Calculated properties

[r²SCAN] Ba2GaO3 (P1) (remark: the magnetic order is undecided): maximum local magnetic moment = 0.09 μB, μ_0M = 0.05 T
[r²SCAN] HgZn2O3 (C2/c): ΔE_f = -1.18 eV atom⁻¹